First-principles data

Crystal & Space group & System & Method & Remark & Result \\
\hline
RbMnP2O7 & P21/c, No. 14 & (110) surface, outermost layer O, subsurface half a layer of Rb2O2 and Rb & r2SCAN+U & - & specific surface energy 0.49 J m-2 \\
CuAu-ordered CuInS2 & P-4m2 & S vacancy, in the growth that favours it most & r2SCAN with HSE06 band edges & - & ΔEf(q = 0) with the Fermi energy at the VBM 0.97 eV; ΔEf(q = -1) with the Fermi energy at the VBM 2.48 eV \\
InGa3As4 & P-43m & (210) surface, ending in In (out of InGa) over As, half a plane of Ga and As, from the bulk band edges & r2SCAN+rVV10 & - & ionization potential 4.60 eV \\
Ca3WO6 (tricalcium tungstate) & R-3, No. 148 & (21-34) surface, outermost layer Ca, subsurface CaO3, from the bulk band edges & HSE06 & - & E_vac − E_CBM 1.45 eV \\
Cu2CdGeTe4 & I-42m & neutral Cu vacancy, Cu-rich & r2SCAN+rVV10 & - & energy of formation with atoms fixed at their unrelaxed positions 0.37 eV \\
Al2O3 (alumina) & - & diffusion of O-site F via O vacancies, corundum, 1+ charge state & RPA+ on HSE06's orbitals & At the highest saddle the closed shell isn't the lowest electronic state; this method missed its lab check & barrier to long-range migration in 3D 4.85 eV \\
C & Fd-3m & Pt on C's site & r2SCAN with HSE06 band edges & - & (-/2-) level relative to the valence band maximum 5.09 eV; (-/2-) level's depth below the conduction band minimum 0.22 eV \\
WO3 (tungsten trioxide) & Pbcn, No. 60 & Li_i center, optimal growth conditions for forming the defect & r2SCAN with HSE06 band edges & - & ΔEf(q = +1) with the Fermi energy at the VBM -2.65 eV; ΔEf(q = 0) with the Fermi energy at the VBM 0.22 eV \\
Ca2SiO4 (dicalcium silicate) & P21/c, No. 14 & (010) surface, outermost layer Ca, subsurface O, O, Ca and O, from the bulk band edges & HSE06 & - & ionization potential 5.81 eV \\
CsMgH3 & R-3m & Mg vacancy, site 6c at 0 0 0.38 & HSE06 & - & (2+/0) level relative to the valence band maximum 1.76 eV; (2+/0) level's depth below the conduction band minimum 1.92 eV; (0/2-) level relative to the valence band maximum 2.78 eV; (0/2-) level's depth below the conduction band minimum 0.90 eV \\
NdEr3S6 & P21/m, No. 11 & Zr_Nd center & r2SCAN with HSE06 band edges & further charges may be stable; 4f levels left out & (+/0) level relative to the valence band maximum 1.47 eV; (+/0) level's depth below the conduction band minimum 0.34 eV \\
MgHg2Se3 & Imm2, No. 44 & V_Hg center, optimal growth conditions for forming the defect & r2SCAN+rVV10 with HSE06 band edges & further charges may be stable & E_form (EF at midgap) 1.77 eV \\